## H3PO4 attack on a SiF3-OSi(OH)3 cluster representing SiO2 with Si–O bond rupture in aqueous medium, 1 extra explicit H2O, etchant concentration 1 mol/L, stepwise via adduct
ωB97M-V/C-PCM//B3LYP-D4 results
remark: this method missed its lab check; no saddle was found, so a constrained structure stands in for it
ΔG_TS1 relative to the sum of the isolated reactants (Si–O bond making, T = 25 °C): 20.1 kJ/mol